Calculated properties

Compound	Space group	Case	Functional	Result
InAl2B2As5	No. 160	-	DFT-HSE06	computed minimum direct band gap 0.154 eV
ScHf2N	No. 65	-	PET-MAD-S 1.6 (machine-learned potential)	incompressibility 114 GPa
Ca2AgSn	No. 225	-	DFT-HSE06	atomic volume 27 Å^3/atom
CsLaSe2O8	P-3m1	on the lattice of CsLaS2O8	DFT-HSE06	computed minimum direct band gap 6.328 eV